At the HSE06 on r2SCAN geometries level, InAlP2 (space group P-4m2) in which Cd replaces 6.25% of the Al atoms (6.8×10²⁰ cm⁻³) (ordered alloy, periodic array of neutral dopants, at the undoped r2SCAN lattice, no spin-orbit coupling) (remark: this method missed its lab check) shows an optical effective mass along c (undoped host with as many holes in rigid bands) of 0.710 m_e and an optical effective mass perpendicular to c (undoped host with as many holes in rigid bands) of 0.606 m_e. According to LAK on r2SCAN geometries, α-Ga2O3 (R-3c) with Nb on 1.56% of the Ga sites (6.5×10²⁰ cm⁻³) (periodic array of neutral dopants, at the undoped r2SCAN lattice, no spin-orbit coupling) (remark: the same calculation in HSE06 missed its lab check; dopant states pin the Fermi level, so the carrier count is an estimate) has an optical effective mass along c (undoped host with as many electrons in rigid bands) of 0.278 m_e and an optical effective mass perpendicular to c (undoped host with as many electrons in rigid bands) of 0.266 m_e.